| compound | space group | system | method | remark | result |
|---|---|---|---|---|---|
| (110)-oriented 3C-CSi surface | - | H-terminated 4.7 Å slab | HSE06@PBE | - | conduction band minimum below the vacuum level 2.14 eV |
| monoclinic LuO8Ta2Y | C2 | N-for-O substitution (site 1 of 4), N doping level: 6.25% | PBE0 | doubtful | calculated largest energy gap near the Fermi level 3.070 eV |